Calculated properties

Task: estimate the PET-MAD-S 1.6+D3(BJ) (machine-learned potential) result for the (11-20) surface of BaTa2O6 (P-31m) (5.3 Å film).
Answer: surface energy 0.97 J m-2

Q: What does MACE-MPA-0 (machine-learned potential) give for the (101) surface of rutile IrO2 (7.7 Å slab)?
A: The surface energy is 1.69 J m-2.

Q: What does PET-OMAD-S (machine-learned potential) give for the (100) surface of MoW5 (C2/m) (9.5 Å slab)?
A: The surface energy is 4.28 J m-2.

Q: What does PBEsol give for the (110) surface of ZnCN2 (I-42d) (9.3 Å film)?
A: The surface energy is 0.36 J m-2.

Q: What does MACE-MPA-0 (machine-learned potential) give for the (11-20) surface of AlYCO (P63mc) (8.6 Å slab)?
A: The surface energy is 1.55 J m-2.

Q: What does r²SCAN+rVV10 give for the (11-20) surface of Ni3Pd2Co3 (R3m) (5.1 Å slab) (remark: doubtful: it includes the strain energy of another functional's geometry)?
A: The surface energy is 2.31 J m-2.

Task: estimate the HSE06 result for the (001) surface of Zr4TaN4 (I4/m) (9.2 Å film) (remark: doubtful: it includes the strain energy of another functional's geometry).
Answer: surface energy 1.68 J m-2

Task: estimate the HSE06 result for the (001) surface of ZrCu2S3 (C2/m) (12.8 Å slab).
Answer: surface energy 0.35 J m-2

Q: What does vdW-DF-C09 give for the (10-11) surface of ilmenite-type SnZnO3 (8.7 Å slab) (remark: doubtful: it includes the strain energy of another functional's geometry)?
A: The surface energy is 2.08 J m-2.

Q: What does PBEsol give for the (11-20) surface of KTlCl2 (R3m) (8.7 Å film)?
A: The surface energy is 0.18 J m-2.

Task: estimate the r²SCAN+rVV10 result for the (001) surface of ScLaO3 (P21/m) (6.4 Å slab).
Answer: surface energy 0.81 J m-2

Task: estimate the PBEsol result for the (11-20) surface of BiSnCuCo (P3m1) (4.1 Å slab).
Answer: surface energy 0.92 J m-2

Task: estimate the optPBE-vdW result for the (010) surface of Hf5C4N (Immm) (4.6 Å slab) (remark: doubtful: it includes the strain energy of another functional's geometry).
Answer: surface energy 2.04 J m-2

Q: What does PBEsol+D3 give for the (100) surface of matlockite-type BaFI (P4/nmm) (6.9 Å slab)?
A: The surface energy is 0.55 J m-2.

Q: What does MACE-MPA-0+D3(BJ) (machine-learned potential) give for the (100) surface of Ag2ZnSiO4 (I-4) (9.9 Å film)?
A: The surface energy is 0.96 J m-2.

Q: What does r²SCAN+SOC give for the (100) surface of SnZn2Sc2 (P4/mbm) (6.8 Å slab) (remark: doubtful: it includes the strain energy of another functional's geometry)?
A: The surface energy is 1.27 J m-2.

Q: What does LDA give for the (101) surface of TiVAs (P4/nmm) (9.5 Å film) (remark: doubtful: it includes the strain energy of another functional's geometry)?
A: The surface energy is 2.58 J m-2.

Q: What does LDA give for the (010) surface of BiTaO4 (Cm) (7.9 Å film) (remark: doubtful: it includes the strain energy of another functional's geometry)?
A: The surface energy is 0.63 J m-2.

Task: estimate the HSE06 result for the (010) surface of In3SbS6 (P21/m) (7.7 Å slab) (remark: doubtful: it includes the strain energy of another functional's geometry).
Answer: surface energy 0.23 J m-2

Task: estimate the PBEsol result for the (10-10) surface of AgAu5 (P-62m) (12.9 Å slab).
Answer: surface energy 1.23 J m-2

Task: estimate the MACE-MPA-0 (machine-learned potential) result for the (11-20) surface of MoVC (P3m1) (7.4 Å slab).
Answer: surface energy 2.93 J m-2

Q: What does HSE06 give for the (10-10) surface of Ga2NiBa (R-3m) (7.2 Å slab) (remark: doubtful: it includes the strain energy of another functional's geometry)?
A: The surface energy is 0.92 J m-2.

Task: estimate the PBEsol result for the (100) surface of ZnNa2PH (P21/m) (17.9 Å slab).
Answer: surface energy 0.30 J m-2

Task: estimate the WC result for the (001) surface of InPd4Pt2 (C2/m) (12.5 Å slab) (remark: doubtful: it includes the strain energy of another functional's geometry).
Answer: surface energy 2.45 J m-2